First-principles data

According to HSE06, MgLa2FeO6 (space group C2/m) (at 2 GPa) has a magnetic moment per atom of 0.20 Bohr magnetons per atom. According to PBEsol, AgTlMnTe2 (space group F222) (at 1.5 GPa) has a magnetic moment per atom of 0.00 Bohr magnetons per atom. At the r2SCAN level, AuPt6Cr (space group P4/mmm) (magnetic moments reversed on every other (001) plane) shows a magnetic moment per atom of 0.00 Bohr magnetons per atom. At the PBEsol level, CoTi3S6 (space group R3) (R3 ordering, 45% unlike pairs) shows a magnetic moment per atom of 0.15 Bohr magnetons per atom. As measured, CoTi3S6 (phase not stated) has a saturation moment per atom of 0.05 μB (saturation moment, per intercalated metal atom). According to v2-sregTM, SnFe5 (space group P-3m1) ((0001) in-plane biaxial strain of -4.5%, no out-of-plane cell relaxation) has a magnetic moment per atom of 1.79 Bohr magnetons per atom. At the HSE06 level, Au5Cr3 (space group Cmmm) (remark: not the ground state) shows a magnetic moment per atom of 1.71 Bohr magnetons per atom. According to revTPSS, Co3PO8 (space group R-3m) (at a pressure of 20 GPa) has a magnetic moment per atom of 0.17 Bohr magnetons per atom. According to r2SCAN-L, Ni4Pd3 (space group Imm2) (FM state) has a magnetic moment per atom of 0.55 Bohr magnetons per atom. According to r2SCAN, hexagonal Laves phase Co3Mn2Ge ((11-20) in-plane biaxial strain of -1.5%, no out-of-plane cell relaxation) has a magnetic moment per atom of 2.10 Bohr magnetons per atom. According to LDA, AuCr2Se4 (space group Fd-3m) has a magnetic moment per atom of 0.74 Bohr magnetons per atom. At the rVV10 level, MnCdSi (space group P4/nmm) (remark: not the ground state) shows a magnetic moment per atom of 0.58 Bohr magnetons per atom. According to AM05, Ni2PtFe3 (space group Cmmm) (applied [001]–[100] shear of +2.4%) has a magnetic moment per atom of 1.61 Bohr magnetons per atom. According to PBEsol, U2Cu4As5 (space group I4/mmm) has a magnetic moment per atom of 0.32 Bohr magnetons per atom. According to LDA, Ti4Mn3Pd (space group P4/mmm) (+1.6% uniaxial strain along [110]) has a magnetic moment per atom of 0.05 Bohr magnetons per atom. At the mBJ level, MoBiF6 (space group R-3) shows a magnetic moment per atom of 0.38 Bohr magnetons per atom. At the PBEsol level, GaNiF5 (space group Immm) (in the ZnGaF5 lattice) shows a magnetic moment per atom of 0.29 Bohr magnetons per atom.